First-principles data

Compound	Space group	Functional	Result
VHf2SSe5	#8	DFT-LDA	N(E) within ~0.2 eV of EF 0.529 states/eV per atom; spin polarization near the Fermi level 80.15 %; largest atomic spin magnetic moment 1.071 Bohr magnetons
Lu3O	#167	GGA-PBEsol	N(E) within ~0.2 eV of EF 0.884 states/eV per atom